Within r²SCAN+SOC, FrK$_2$AgAu$_2$Sb$_2$ (C2/m, #12) (remark: doubtful) is found to have a m$_h$* (harmonic average over directions) of 0.427 m0.
ZrRuMnAl (F-43m, #216) was studied in DFT-PBEsol, where its orbital moment of the most magnetic element equals 0.070 Bohr magnetons.
Within DFT-PBEsol, Pt$_3$AuSn$_8$ (R-3, #148) is found to have a V/N of 23.4 Å^3/atom.
Within DFT-HSE06, Zn$_3$Pb$_2$S$_4$Se (I-4m2, #119) (on the lattice of Zn3Hg2S4Se) is found to have a calculated energy gap of 0.34 eV.